DFT results

Formula & Space group & Functional & Remark & Computed E_gap [eV] & measured \\
\hline
trigonal Te & P3121 & LAK & doubtful: the gap is so narrow that the bands may be crossed or inverted & 0.13 & band gap 0.33 eV (0 K) \\